Simulation summary

clean Si₀.₅Ge₀.₅(100) p(2x2) slab with tilted dimers, one impact of a neutral 5 eV H atom, perpendicular impact, aimed 0.80 Å laterally from a surface Ge atom at the very top and 1.81 Å from a deeper Ge atom 1.5 Å beneath the top, 0 K slab | r2SCAN molecular dynamics (remark: not checked against measurements; the error in the total energy is over a tenth of the energy lost; one trajectory, not a mean) | kinetic energy of the scattered H: 4.65 eV | energy ratio E_1/E_0 of the scattered H projectile: 92.9 %